Computed values

formula & space group & system & functional & remark & result \\
\hline
HfGa2Al & I4/mmm & with the lattice vectors of TaGa2Al & r²SCAN & - & average nearest-neighbor distance ⟨d_NN⟩ 2.693 Å; average of the 12 shortest interatomic distances from the Hf site 2.804 Å \\
K2NiF4-type Ca2SiO4 & I4/mmm & - & r2SCAN+D3(BJ) & without LO-TO splitting & maximum zone-center phonon frequency (no LO-TO splitting) 760 cm-1 \\